Simulation summary

GGA-PBEsol gives spinel Li2MoO4 a theoretical lowest direct band-gap energy E_dir of 3.976 eV.

HSE06 predicts that tetragonal Hf2Ni2AlAs [I-42d] (+2% strain applied along the [001] axis) has a theoretical lowest direct band-gap energy E_dir of 0.705 eV, a strain-induced change in total energy of 4.059 meV atom⁻¹ and a uniaxial stress (tension positive) of 3.843 GPa.